{"compound": "Zr₅TaC₂N₄", "space_group": "P-6m2", "system": "Vac_Ta (q = 0) center, 48-atom supercell, referenced to the pure elements", "method": "r²SCAN-L", "remark": "doubtful: it includes the strain energy of another functional's geometry", "defect formation energy [eV]": 3.57}
{"compound": "UNi₂P₂", "space_group": "I4/mmm", "system": "Vac_P (q = 0) center, 25-atom supercell, referenced to the pure elements", "method": "optPBE-vdW", "remark": "doubtful: it includes the strain energy of another functional's geometry", "defect formation energy [eV]": 1.96}
{"compound": "Ti₃MoNi₄Si₄", "space_group": "Pm", "system": "Ti_Ni (q = 0) center (site 1 of 4), 24-atom supercell, referenced to the pure elements", "method": "OFR2", "remark": "doubtful: it includes the strain energy of another functional's geometry", "defect formation energy [eV]": 1.44}
{"compound": "In₇P₃As₄", "space_group": "Imm2", "system": "Cuᵢ (q = 0) center, 28-atom supercell, referenced to the pure elements", "method": "HSE06 hybrid DFT", "remark": "doubtful: it includes the strain energy of another functional's geometry", "defect formation energy [eV]": 1.71}
{"compound": "Pd12CuSb3", "space_group": "P4/mmm", "system": "neutral Pd vacancy (site 5 of 5), 32-atom cell, from the pure elements", "method": "PET-OMAD-S (machine-learned potential)", "defect formation energy [eV]": 0.86}
{"compound": "In₃GaAl₃N₇", "space_group": "Cm", "system": "Ga_Al (q = 0) center (site 3 of 3), 42-atom supercell, referenced to the pure elements", "method": "DFT-LDA", "remark": "doubtful: it includes the strain energy of another functional's geometry", "defect formation energy [eV]": 1.83}
{"compound": "MgAu₆In", "space_group": "P-6m2", "system": "Vac_Au (q = 0) center (site 2 of 2), 24-atom supercell, referenced to the pure elements", "method": "r2SCAN meta-GGA", "defect formation energy [eV]": 0.39}
{"compound": "ZrNbW₄", "space_group": "F-43m", "system": "Vac_W (q = 0) center, 24-atom supercell, referenced to the pure elements", "method": "PET-OMAD-S (machine-learned potential)", "defect formation energy [eV]": 3.43}